1. YAu₂Al₂ (#129): r²SCAN elastic stiffness constant C11 167 GPa, elastic stiffness constant C12 70.2 GPa, elastic stiffness constant C13 95.2 GPa, elastic stiffness constant C33 164 GPa, elastic stiffness constant C44 45.3 GPa, elastic stiffness constant C66 34.3 GPa